First-principles data

NiMo2N3 [P63/mmc] / r2SCAN meta-GGA / bulk modulus: 298 GPa